{"formula": "indium(III) phosphide", "sg": "F-43m", "case": "in tension along [211], other stresses relaxed", "xc": "GGA-PBEsol", "true tensile stress (at 15% tensile strain) [GPa]": 11.2, "true tensile stress (at 17.5% tensile strain) [GPa]": 12.1, "true tensile stress (at 20% tensile strain) [GPa]": 12.5, "true tensile stress (at 22.5% tensile strain) [GPa]": 12.5, "true tensile stress (at 25% tensile strain) [GPa]": 11.2}
{"formula": "acac* + H2O* → Hacac* + OH* on Ir(211)", "case": "Hacac: acetylacetone (enol), acac: acetylacetonate", "xc": "rev-vdW-DF2", "O-H distance in the transition state (breaking bond) [Å]": 1.27, "O-H distance in the transition state (forming bond) [Å]": 1.16, "magnitude of the transition state's imaginary frequency (rigid slab) [cm-1]": 343, "net Bader charge on the adsorbate in the transition state [e]": -0.41, "zero-point correction to the forward barrier [eV]": -0.06}
{"formula": "bare Ru(0001) slab", "case": "full inhibitor layer of hexanethiol (bound by HexSH → C6H13S* + ½ H2), 1.57 nm² cell, 5.7 molecules per nm²", "xc": "optB88-vdW//r2SCAN+rVV10", "remark": "r2SCAN+rVV10 missed its lab check on layers' densities and losses", "mean reaction energy per molecule [eV]": -2.50, "reaction energy of putting back the most weakly held molecule [eV]": -2.46}
{"formula": "indium gallium zinc oxide", "sg": "P2/m", "case": "W on the In site adjacent to a Zn-site vacancy, with its cations ordered, in its lowest form at each charge", "xc": "r²SCAN", "remark": "one charge would lose its carrier to a band; not checked against measurements", "transition level above valence band (+1/0) [eV]": 1.97, "pressure coefficient of the transition level's height above the valence band (+1/0) [meV/GPa]": -7, "pressure coefficient of the transition level's depth below the conduction band (+1/0) [meV/GPa]": 27}
{"formula": "one W atom adsorbed on clean p(2×2)-reconstructed Ge(100) with asymmetric dimers", "case": "including any reaction with the surface", "xc": "r2SCAN+rVV10", "remark": "this method missed its lab check; it reacts with the surface, and a lower structure may well be missing", "binding energy against the free atom (positive if bound) [eV]": 5.48}
{"formula": "rock-salt TiN(001) / hcp Ru(0001) junction", "case": "listed from the bottom up, matched at 11:16 surface cells, strained by up to 1.5%, each crystal's close-packed rows turned from the last one's by 4°", "xc": "r²SCAN", "remark": "an idealized interface; a lower structure may exist", "interlayer spacing (between the lower TiN and the upper Ru) [Å]": 2.25, "shortest N-Ru distance (between the lower TiN and the upper Ru) [Å]": 2.17, "shortest Ti-Ru distance (between the lower TiN and the upper Ru) [Å]": 2.44}
{"formula": "bare Co(0001)", "case": "ordered monolayer of the phosphonic acid C6H7O3P (R-PO(OH)2 → RPO3* + H2, R = phenyl)", "xc": "r2SCAN+rVV10 on rev-vdW-DF2 geometries", "remark": "not checked against measurements; a small difference, which magnifies errors", "reaction energy per added molecule (on going from 3.17 to 3.81 per nm², negative if favourable) [eV]": -1.5, "reaction energy per added molecule (on going from 3.81 to 4.76 per nm², negative if favourable) [eV]": -5.0}
{"formula": "elementary step Co(PF3)2* → Co(PF3)* + PF3* on CoSi(100) with mixed Co/Si termination", "xc": "harmonic transition-state theory on RPBE//rev-vdW-DF2", "remark": "a bond is so stretched that an adsorbate may be little more than its pieces; no saddle, as the path falls straight to the products", "log10 of the forward rate constant in s⁻¹ (200 °C)": 12.7, "log10 of the forward rate constant in s⁻¹ (300 °C)": 12.6, "log10 of the forward rate constant in s⁻¹ (400 °C)": 12.6}